Simulation summary

Q: What does PBE give for the (001) facet of orthorhombic NiGe (space group No. 62) (5.7 Å thick layer) (remark: doubtful: it includes the strain energy of another functional's geometry)?
A: The surface formation energy is 1.39 J/m^2.

Q: What does PBE give for the (100) facet of titanium tantalum oxide TiTaO4 (space group No. 119) (7.9 Å thick layer)?
A: The mean density of states in a window of roughly ±0.2 eV centred on EF is 0.423 states/eV per atom, the near-EF spin polarization is 39.97 % and the highest spin moment of any atom is 0.512 μB.

Task: estimate the PBEsol result for the (0001) facet of hcp In (space group No. 194) (15.8 Å thick layer) (remark: doubtful).
Answer: WF 3.93 eV
Experimentally, In (I4/mmm) has a work function of 4.2 eV.

Task: estimate the PET-OMAD-S (machine-learned potential) result for the (010) facet of rhodium silicide RhSi (space group No. 14) (6.9 Å thick layer).
Answer: surface formation energy 1.90 J/m^2

Q: What does PBEsol give for neutral interstitial Cu (Cu_{i}) in antifluorite K2Se (space group No. 225) (supercell of 24 atoms, under selenium-rich conditions) (remark: doubtful: it includes the strain energy of another functional's geometry)?
A: The formation enthalpy is 3.28 eV.

Q: What does PBEsol give for the (110) facet of NbRu2Al intermetallic (space group No. 123) (8.8 Å thick layer)?
A: The WF is 4.66 eV.

Q: What does PBE give for a neutral O vacancy (Vac_{O}) (site 1 of 3) in tantalum vanadium oxide Ta3VO8 (space group No. 65) (simulation box of 24 atoms)?
A: The average outward movement of the atoms coordinating the defect site is -0.176 angstrom and the largest displacement of a host atom is 0.212 angstrom.

Q: What does RPBE give for ordered ScTa0.5Nb0.5Ru2Si2 (space group No. 6) (remark: doubtful: it includes the strain energy of another functional's geometry)?
A: The alloy formation enthalpy from the Pmn21 parent compounds ScTaRu2Si2 and ScNbRu2Si2 is -0.166 meV atom⁻¹.

Q: What does PBEsol give for the (0001) surface of NiSi2 (space group P-3m1) (15.9 Å film)?
A: The mean density of states in a window of roughly ±0.2 eV centred on EF is 0.431 states/eV per atom.

Task: estimate the HSE06@PBE result for a 2D form of indium selenide InSe (space group No. 160) (3 monolayers).
Answer: computed lowest direct bandgap 1.433 eV
Experiment gives bulk InSe (rhombohedral, R3m) a smallest direct gap of 1.35 eV.

Task: estimate the r²SCAN result for Th8Cd3Cu intermetallic (space group No. 89) (remark: doubtful: the k-mesh, or the interpolation on it, may be too coarse).
Answer: unit-cell parameter a 7.838 angstrom and lattice parameter c 5.603 angstrom

Task: estimate the LDA result for the (100) surface of Ti2SiGe (space group Pmn21) (7.3 Å film).
Answer: mean density of states in a window of roughly ±0.2 eV centred on EF 0.723 states/eV per atom